Simulation summary

At the r2SCAN level, a (100)-oriented surface of TiHf<sub>4</sub>N<sub>5</sub> in I4/m (10.6 Å slab) shows a computed energy band gap of 0.00 eV.

At the HSE06 level, a neutral nickel-on-platinum antisite (next to 7 Al and 1 Ni) in Al<sub>7</sub>CuNiPt<sub>3</sub> in Amm2 (24-atom supercell, referenced to the pure elements) (remark: doubtful: it includes the strain energy of another functional's geometry) shows a formation energy of 1.58 eV.

At the r2SCAN+rVV10 level, La substituting for Y in Y3BiO6 in R-3 (1 in 12) (remark: doubtful: it includes the strain energy of another functional's geometry) shows a ΔE<sub>sub</sub> of 0.44 eV.

At the r2SCAN level, the (100) surface of Ag2CdSiS4 in I-42m (13.8 Å film) shows a mean nearest-neighbor separation of 2.258 Å, a vertical distance between the film's topmost and bottommost nuclei of 14.08 Å and a minimum nearest-neighbour distance of 2.079 Å.

At the PET-MAD-S 1.6 (machine-learned potential) level, a neutral In vacancy (site 4 of 4) in In7As5Sb2 in I-4m2 (28-atom cell, from the pure elements) shows a formation energy of 3.92 eV.

According to r2SCAN, HgAu<sub>4</sub>Hf in C2/m (remark: doubtful: it relaxed to a cell whose proportions differ from the given one's by over 8%) has a volume of 18.9 Å3/atom.

According to PBEsol, a (010)-oriented surface of W<sub>3</sub>NbTa<sub>2</sub> in Cmmm (20.4 Å slab) has a mean density of states in a window of roughly ±0.2 eV centred on E<sub>F</sub> of 0.750 states/eV per atom.

At the r2SCAN level, a neutral ruthenium-on-iridium antisite in AlIrRuMo<sub>5</sub> in Pmm2 (32-atom supercell, referenced to the pure elements) shows a formation energy of 0.70 eV.

According to r2SCAN+rVV10, a lead dopant on a lithium site (site 2 of 2) in HfCaLi<sub>2</sub>F<sub>8</sub> in I-4 (substitution level 1/4) has a computed widest band gap in the vicinity of the Fermi level of 4.648 eV and a computed HOMO-LUMO energy gap ΔE<sub>HL</sub> of 1.071 eV.

According to HSE06+D3(BJ), P substituting for Se (site 3 of 3) in ZrSn2Se6 in P-3m1 (1 in 24) (remark: doubtful) has a total magnetization of the cell of 1 Bohr magnetons.

At the r2SCAN level, CdZn3STe3 in Amm2 shows a volume of 27.7 Å3/atom.

According to PET-OMat-S+D3(BJ) (machine-learned potential), a neutral titanium-on-zirconium antisite in a sheet of TiZrI<sub>4</sub> (36-atom supercell, referenced to the pure elements) has a formation energy of 0.60 eV.

According to PBEsol, a neutral Cl-on-N antisite in Sr2N2Cl in C2/c (30-atom cell, from the pure elements) has a formation energy of 0.85 eV.

According to LDA, a sheet of Cu2SnCl6 has an ionization potential of 6.03 eV.

According to HSE06, La3MoO6 in R-3 (remark: not the ground state) has an a-axis lattice constant of 10.06 Å and a c-axis length of 11.12 Å.

According to PBEsol, a neutral Rh-on-Y antisite in Y3Rh2AgIn3 in P31m (27-atom cell, from the pure elements) has a formation energy of 2.37 eV.